Task: estimate the r2SCAN+SOC result for Mn substituting for Sb in Ba2MgSbO6 (Fm-3m) (1 in 4) (remark: doubtful: the cells may be in different spin or electronic states, so their differences needn't come from the stated change).
Answer: density of electronic states g(E) within roughly 0.4 eV on either side of the Fermi level 0.533 states/eV per atom

Q: What does r2SCAN+rVV10 give for substitutional Zn on the Si site (Zn_Si) in Heusler Co₂FeSi (substitution level 1/8)?
A: The density of electronic states g(E) within roughly 0.4 eV on either side of the Fermi level is 0.202 states/eV per atom, the DOS spin polarization near E_F is 48.47 %, the total spin moment m_s of the cell is 45.99 μB and the maximum site-projected spin moment is 3.084 μB.

Q: What does r2SCAN give for a neutral Sr interstitial in Ba2Sr2Cu (P4/mmm) (30-atom cell) (remark: doubtful: the cell, or its vacuum, may be too small for this result)?
A: The density of electronic states g(E) within roughly 0.4 eV on either side of the Fermi level is 1.208 states/eV per atom.

Task: estimate the HSE06 result for substitutional Ni on the Pt site (Ni_Pt) (11-fold site) in Pt₅SnP (P4/mmm) (substitution level 1/20).
Answer: density of electronic states g(E) within roughly 0.4 eV on either side of the Fermi level 0.279 states/eV per atom

Task: estimate the r2SCAN+SOC result for substitutional Cd on the Au site (Cd_Au) in BaAu₂Sn (R3̄m) (substitution level 1/16).
Answer: density of electronic states g(E) within roughly 0.4 eV on either side of the Fermi level 0.420 states/eV per atom

Q: What does LDA give for a neutral Sb antisite on the In site (Sb_In) in Ti₅In₂Sb (I4/mmm) (32-atom supercell)?
A: The density of electronic states g(E) within roughly 0.4 eV on either side of the Fermi level is 0.891 states/eV per atom.

Task: estimate the PBEsol result for a neutral C antisite on the Ge site (C_Ge) (next to 2 C) in Ge₂Si₃C₅ (Imm2) (50-atom supercell).
Answer: density of electronic states g(E) within roughly 0.4 eV on either side of the Fermi level 0.080 states/eV per atom

Q: What does PBEsol give for Br substituting for Fe (4-fold site) in Fe3O4 (Fd-3m) (1 in 12)?
A: The density of electronic states g(E) within roughly 0.4 eV on either side of the Fermi level is 0.794 states/eV per atom, the DOS spin polarization near E_F is -72.93 %, the total spin moment m_s of the cell is 28.87 μB and the maximum site-projected spin moment is 3.634 μB.